Q: What does transition-state theory on HSE06-D3(BJ)//r2SCAN+rVV10 give for trimethylamine adsorbed on amorphous HfO2 with 6.7 OH/nm² (1.19 nm² cell) (remark: not checked against measurements; one patch of a glass that a learned potential made)?
A: The molecular desorption activation energy from the local Arrhenius slope at 250 °C is 1.08 eV, the base-10 logarithm of the rate constant for desorption of the intact molecule in s⁻¹ at 150 °C is 4.3, the base-10 logarithm of the rate constant for desorption of the intact molecule in s⁻¹ at 250 °C is 6.8, the base-10 logarithm of the rate constant for desorption of the intact molecule in s⁻¹ at 350 °C is 8.5 and the base-10 logarithm of the rate constant for desorption of the intact molecule in s⁻¹ at 450 °C is 9.6.

Q: What does transition-state theory on HSE06-D3(BJ)//r2SCAN+rVV10 give for tetrakis(dimethylamido)hafnium adsorbed on a full inhibitor layer of aniline (bound by aniline + OH* → C6H6N* + H2O; 4.5 per nm²), less one molecule per cell, on amorphous Al2O3 with 7.2 OH per nm² (1.11 nm² cell) (remark: not checked against measurements; one patch of a glass that a learned potential made; the slab has a lower form; with estimated vibrations)?
A: The molecular desorption activation energy from the local Arrhenius slope at 250 °C is 0.73 eV, the base-10 logarithm of the rate constant for desorption of the intact molecule in s⁻¹ at 150 °C is 10.4 and the base-10 logarithm of the rate constant for desorption of the intact molecule in s⁻¹ at 250 °C is 12.1.

Task: estimate the transition-state theory on optB88-vdW//r2SCAN+rVV10 result for bis(cyclopentadienyl)ruthenium adsorbed on a full inhibitor layer of butanethiol (bound by BuSH → C4H9S* + ½ H2; 5.6 per nm²) on TiN(100) (clean surface) (1.78 nm² cell) (remark: not checked against measurements; the reference layer relaxed to a lower form; with estimated vibrations).
Answer: molecular desorption activation energy from the local Arrhenius slope at 250 °C 0.46 eV, base-10 logarithm of the rate constant for desorption of the intact molecule in s⁻¹ at 150 °C 10.7, base-10 logarithm of the rate constant for desorption of the intact molecule in s⁻¹ at 250 °C 11.8 and base-10 logarithm of the rate constant for desorption of the intact molecule in s⁻¹ at 350 °C 12.5

Task: estimate the transition-state theory on optB88-vdW//r2SCAN+rVV10 result for bis(tert-butylimido)bis(dimethylamido)molybdenum adsorbed on a full inhibitor layer of acetic acid (bound by AcOH → C2H3O* + O* + ½ H2; 3.9 per nm²), less one molecule per cell, on bare Mo(110) (1.54 nm² cell) (remark: not checked against measurements; with estimated vibrations).
Answer: molecular desorption activation energy from the local Arrhenius slope at 250 °C 1.33 eV, base-10 logarithm of the rate constant for desorption of the intact molecule in s⁻¹ at 150 °C 3.8, base-10 logarithm of the rate constant for desorption of the intact molecule in s⁻¹ at 250 °C 6.9 and base-10 logarithm of the rate constant for desorption of the intact molecule in s⁻¹ at 350 °C 8.9